KRbH2I4 [I422] / LDA (VWN) (remark: doubtful: it includes the strain energy of another functional's geometry) / RbHI2–KHI2 mixing energy (I4/mcm endmembers as reference): 2.511 meV per atom